Simulation summary

compound & space group & system & theory & result \\
\hline
Ge5C & P-62m & +2% biaxial strain in the (0001) plane & LAK & average DOS within approximately ±0.4 eV of the Fermi level 0.039 states/eV per atom \\
WMoN2 & P3m1 & +0.75% biaxial strain in the (0001) plane & LDA & average DOS within approximately ±0.4 eV of the Fermi level 0.378 states/eV per atom; average of the two in-plane principal stresses (tension taken as positive) 4.927 GPa \\
orthorhombic ZnTe & No. 63 & - & GGA-PBEsol & average DOS within approximately ±0.4 eV of the Fermi level 0.288 states/eV per atom \\
monoclinic In$_4$Ag$_6$AuNi & No. 8 & - & rev-vdW-DF2 & average DOS within approximately ±0.4 eV of the Fermi level 0.356 states/eV per atom \\